Mn₄Be₃Ge₃O₁₂Se (space group P-43n, no. 218) | r2SCAN+U | electron density-of-states effective mass: 0.40 m₀ | NC (300 K): 6.4e+18 cm⁻³ | separation between the lowest conduction band and the next one of the same spin: 1.64 eV | effective hole mass: 10 m₀ | DOS effective mass m*_DOS (holes): 13 m₀ | VB effective density of states at 300 K: 1.1e+21 cm⁻³
Ba₃In₂P₄O₁₆ (space group P2₁/c, no. 14) | r²SCAN | electron density-of-states effective mass: 0.52 m₀ | NC (300 K): 9.4e+18 cm⁻³ | energy difference between the first and second conduction bands: 1.16 eV | effective hole mass: 10 m₀ | DOS effective mass m*_DOS (holes): 8.6 m₀ | VB effective density of states at 300 K: 6.4e+20 cm⁻³
Cs₂KCmF₆ (space group P-1, no. 2) | r²SCAN | electron density-of-states effective mass: 4.4 m₀ | NC (300 K): 2.3e+20 cm⁻³ | separation between the lowest conduction band and the next one of the same spin: 0.05 eV | energy distance to the bottom of the conduction band of opposite spin: 0.07 eV | DOS effective mass m*_DOS (holes): 35 m₀ | VB effective density of states at 300 K: 5.1e+21 cm⁻³
Cs₂PdCl₄ (cesium palladium chloride) (space group P4/mmm, no. 123) | r2SCAN+rVV10 | electron density-of-states effective mass: 3.1 m₀ | NC (300 K): 1.4e+20 cm⁻³ | energy difference between the first and second conduction bands: 3.50 eV | effective hole mass: 16 m₀ | DOS effective mass m*_DOS (holes): 15 m₀ | VB effective density of states at 300 K: 1.5e+21 cm⁻³
ordered K₀.₅Na₀.₅LiSO₄ (space group P2₁2₁2₁, no. 19) | r²SCAN | electron density-of-states effective mass: 0.60 m₀ | NC (300 K): 1.2e+19 cm⁻³ | energy difference between the first and second conduction bands: 0.15 eV | effective hole mass: 10 m₀ | DOS effective mass m*_DOS (holes): 13 m₀ | VB effective density of states at 300 K: 1.2e+21 cm⁻³
CuMoO₄ (copper molybdenum oxide) (space group P-1, no. 2) | r²SCAN | electron density-of-states effective mass: 13 m₀ | NC (300 K): 1.2e+21 cm⁻³ | separation between the lowest conduction band and the next one of the same spin: 0.00 eV | effective hole mass: 15 m₀ | DOS effective mass m*_DOS (holes): 12 m₀ | VB effective density of states at 300 K: 1.1e+21 cm⁻³
AgPbInF₆ (silver lead indium fluoride) (space group P4₂nm, no. 102) | r²SCAN | electron density-of-states effective mass: 1.1 m₀ | NC (300 K): 3e+19 cm⁻³ | energy difference between the first and second conduction bands: 0.16 eV | effective hole mass: 7.5 m₀ | DOS effective mass m*_DOS (holes): 21 m₀ | VB effective density of states at 300 K: 2.4e+21 cm⁻³
Tutton salt Tl₂Cu(SO₄)₂·6H₂O | r²SCAN | electron density-of-states effective mass: 15 m₀ | NC (300 K): 1.4e+21 cm⁻³ | separation between the lowest conduction band and the next one of the same spin: 0.00 eV | energy distance to the bottom of the conduction band of opposite spin: 2.79 eV | DOS effective mass m*_DOS (holes): 17 m₀ | VB effective density of states at 300 K: 1.8e+21 cm⁻³
V₂MgCuBa₂F₁₄ (space group C2/c, no. 15) | r2SCAN+U | electron density-of-states effective mass: 24 m₀ | NC (300 K): 2.9e+21 cm⁻³ | separation between the lowest conduction band and the next one of the same spin: 0.00 eV | energy distance to the bottom of the conduction band of opposite spin: 2.05 eV | DOS effective mass m*_DOS (holes): 17 m₀ | VB effective density of states at 300 K: 1.8e+21 cm⁻³
C₂H₃N₃OS (space group P-1, no. 2) | r2SCAN+rVV10 | electron density-of-states effective mass: 5.4 m₀ | NC (300 K): 3.2e+20 cm⁻³ | energy difference between the first and second conduction bands: 0.04 eV | effective hole mass: 18 m₀ | DOS effective mass m*_DOS (holes): 11 m₀ | VB effective density of states at 300 K: 9.7e+20 cm⁻³
β-TiNaP₂O₇ | r2SCAN+U | electron density-of-states effective mass: 8.1 m₀ | NC (300 K): 5.8e+20 cm⁻³ | separation between the lowest conduction band and the next one of the same spin: 0.00 eV | energy distance to the bottom of the conduction band of opposite spin: 0.64 eV | effective hole mass: 15 m₀ | DOS effective mass m*_DOS (holes): 10 m₀
HfCs₂Cl₅F (space group I4mm, no. 107) | r2SCAN+rVV10 | electron density-of-states effective mass: 4.1 m₀ | NC (300 K): 2e+20 cm⁻³ | energy difference between the first and second conduction bands: 0.39 eV | effective hole mass: 2.4 m₀ | DOS effective mass m*_DOS (holes): 4.9 m₀ | VB effective density of states at 300 K: 2.7e+20 cm⁻³